DFT results

Q: What does r²SCAN give for monoclinic P21/c ZrO₂ co-doped with Ba (6.25%) and Nb (12.5%) on the cation sublattice (zero pressure, one Zr₂₆Nb₄Ba₂O₆₄ SQS) (remark: not checked against measurements)?
A: The computed electronic band gap (counting any defect levels) is 3.1 eV.

Task: estimate the HSE06 on r²SCAN+rVV10 geometries result for Ga-substituted wurtzite ZnO (cation-site fraction 4.17%) with compensating cation vacancies (cation-site fraction 2.08%) (zero external stress, single Zn₄₅Ga₂O₄₈ SQS cell, lowest-lying free (unconstrained) switching path found, 48-f.u. cell).
Answer: computed electronic band gap (at the transition state) 2.5 eV

Q: What does HSE06 on r²SCAN+rVV10 geometries give for wurtzite GaN with 16.7% Zn and 16.7% Ge on the cation sublattice (zero external stress, single Ga₃₂Zn₈Ge₈N₄₈ SQS cell, lowest-lying free (unconstrained) switching path found, 48-f.u. cell)?
A: The computed electronic band gap (at the transition state) is 2.1 eV.

Q: What does LDA give for an antiparallel bilayer of Bi2SeTe2 in AbCaB CbAcB stacking (site order: bottom to top, uppercase = anion) (remark: not checked against measurements)?
A: The computed electronic band gap is 0.5 eV.

Task: estimate the PBEsol result for Hf-doped layered hexagonal AlN with charge-compensating cation vacancies (Hf on 6.25%, vacancies on 2.08% of cation sites), layers held flat (lattice-matched in plane to wurtzite (0001), biaxially strained by -1%, one SQS supercell (Al₄₄Hf₃N₄₈)) (remark: the same calculation in HSE06 missed its lab check).
Answer: computed electronic band gap (counting any defect levels) 2.6 eV

Q: What does HSE06 on r²SCAN+rVV10 geometries give for cation–anion codoped Pca2₁ Hf₀.₅Zr₀.₅O₂ (Al on 6.25% of cation sites, H on 3.12% of anion sites) (σ = 0, Hf₁₅Zr₁₅Al₂O₆₂H₂ SQS (one configuration), homogeneous P reversal through P4_2/nmc)?
A: The computed electronic band gap (at the transition state) is 5.7 eV.

Q: What does r²SCAN+rVV10 give for antipolar orthorhombic (Pbca) Hf0.5Zr0.5O2 with uncompensated vacancies on 1.56% of the O sites (clamped to the polar phase's (001) plane at 0% biaxial strain, in its own lowest orientation, one quasi-random Hf16Zr16O63 cell) (remark: not checked against measurements)?
A: The computed electronic band gap (counting any defect levels) is 1.8 eV.

Q: What does HSE06 on r²SCAN+rVV10 geometries give for layered hexagonal (held flat) AlN with Be on 12.5% of the cation sites and Hf on 12.5% of the cation sites (stress-free, one quasi-random Al36Be6Hf6N48 cell) (remark: this method missed its lab check)?
A: The computed electronic band gap (counting any defect levels) is 2.6 eV.

Task: estimate the HSE06 result for polar orthorhombic (Pca21) Hf0.5Zr0.5O2 with Al on 6.25% of the cation sites, Ti on 3.12% of the cation sites and compensating vacancies on 1.56% of the O sites (stress-free, one quasi-random Zr15Hf14Al2TiO63 cell) (remark: not checked against measurements).
Answer: computed electronic band gap (counting any defect levels) 5.1 eV

Task: estimate the HSE06 on r²SCAN+rVV10 geometries result for wurtzite GaN with Ca on 8.33% of the cation sites and Si on 8.33% of the cation sites ((0001) film at 0% biaxial strain, one quasi-random Ga40Ca4Si4N48 cell, uniform polarization reversal through the layered hexagonal structure).
Answer: computed electronic band gap (at the transition state) 2.9 eV

Q: What does r²SCAN give for zinc blende AlN with Mg on 16.7% of the cation sites and Sn on 16.7% of the cation sites (stress-free, one quasi-random Al32Mg8Sn8N48 cell) (remark: the same calculation in HSE06 missed its lab check)?
A: The computed electronic band gap (counting any defect levels) is 2.2 eV.

Q: What does HSE06 on r²SCAN+rVV10 geometries give for antipolar orthorhombic (Pbca) HfO2 with Y on 6.25% of the cation sites and V on 6.25% of the cation sites (stress-free, one quasi-random Hf28Y2V2O64 cell) (remark: not checked against measurements)?
A: The computed electronic band gap (counting any defect levels) is 3.1 eV.

Q: What does r²SCAN+rVV10 give for a bilayer of GaSe-type GaInS2 (S-In-Ga-S from the bottom) on SnSe2 in AbC AbbA stacking (registry given bottom first, anions in caps, strained to a shared lattice constant a) (remark: not checked against measurements)?
A: The computed electronic band gap is 1.0 eV.

Task: estimate the PBEsol result for BeO with 41.7% cation-site Mg doping in the layered-hexagonal (h-BN-type) phase, layers held planar (zero pressure, one Be₂₈Mg₂₀O₄₈ SQS) (remark: the same calculation in HSE06 missed its lab check).
Answer: computed electronic band gap (counting any defect levels) 4.1 eV

Q: What does HSE06 on r²SCAN+rVV10 geometries give for the polar Pca2₁ phase of HfO₂ with 12.5 cat.% Gd and compensating vacancies on 3.12% of O sites ((111) film, in-plane biaxial strain +2%, a single quasi-random Hf₂₈Gd₄O₆₂ configuration) (remark: not checked against measurements; 4f levels left out)?
A: The computed electronic band gap (counting any defect levels) is 5.4 eV.

Q: What does HSE06 on r²SCAN+rVV10 geometries give for wurtzite AlN with 12.5% In and 12.5% Y on the cation sublattice (zero external stress, single Al₃₆In₆Y₆N₄₈ SQS cell, lowest-lying free (unconstrained) switching path found, 48-f.u. cell)?
A: The computed electronic band gap (at the transition state) is 3.6 eV.

Task: estimate the HSE06 on r²SCAN+rVV10 geometries result for zinc blende BeO with Zn on 8.33% of the cation sites (stress-free, one quasi-random Be44Zn4O48 cell) (remark: this method missed its lab check).
Answer: computed electronic band gap (counting any defect levels) 7.4 eV

Q: What does HSE06 on r²SCAN+rVV10 geometries give for wurtzite AlN with 16.7% B and 16.7% Lu on the cation sublattice (zero stress, single Al₃₂B₈Lu₈N₄₈ SQS, homogeneous polarization switching via the nonpolar h-BN-like phase)?
A: The computed electronic band gap (at the transition state) is 3.3 eV.

Q: What does HSE06 on r²SCAN+rVV10 geometries give for polar orthorhombic (Pca21) ZrO2 with Zn on 3.12% of the cation sites and compensating vacancies on 1.56% of the O sites ((001) film at +2% biaxial strain, one quasi-random Zr31ZnO63 cell, uniform polarization reversal with the polar and spacer layers swapping roles)?
A: The computed electronic band gap (at the transition state) is 5.1 eV.

Q: What does PBEsol give for layered hexagonal AlN (layers constrained to be planar) doped with 6.25% Ca on the cation sublattice and charge-compensated by 2.08% vacancies on the N sublattice (zero pressure, one Al₄₅Ca₃N₄₇ SQS) (remark: the same calculation in HSE06 missed its lab check)?
A: The computed electronic band gap (counting any defect levels) is 1.2 eV.

Task: estimate the r²SCAN+rVV10 result for Ge-substituted Zn₀.₆₇Mg₀.₃₃O in the zinc blende structure, 4.17% of cation sites, charge-balanced by empty cation sites (4.17% of cation sites) (zero pressure, one Zn₂₈Mg₁₆Ge₂O₄₈ SQS) (remark: the same calculation in HSE06 missed its lab check).
Answer: computed electronic band gap (counting any defect levels) 1.5 eV

Q: What does HSE06 on r²SCAN+rVV10 geometries give for polar orthorhombic (Pca21) HfO2 with Y on 6.25% of the cation sites and compensating vacancies on 1.56% of the O sites ((111) film at 0% biaxial strain, one quasi-random Hf30Y2O63 cell, uniform polarization reversal with oxygen crossing the cation planes, through Pbcm)?
A: The computed electronic band gap (at the transition state) is 4.9 eV.

Q: What does HSE06 on r²SCAN+rVV10 geometries give for the polar Pca2₁ phase of ZrO₂ with 6.25 cat.% In and compensating vacancies on 1.56% of O sites ((111) film, -2% biaxial strain, Zr₃₀In₂O₆₃ SQS cell, homogeneous polarization switching via the tetragonal phase)?
A: The computed electronic band gap (at the transition state) is 4.8 eV.

Q: What does HSE06 on r²SCAN+rVV10 geometries give for AlN in the flat-layer P6_3/mmc-type hexagonal structure (planarity imposed), with Mg on 8.33% and Hf on 8.33% of cation sites (lattice-matched in plane to wurtzite (0001), biaxially strained by 0%, one SQS supercell (Al₄₀Mg₄Hf₄N₄₈)) (remark: this method missed its lab check)?
A: The computed electronic band gap (counting any defect levels) is 3.1 eV.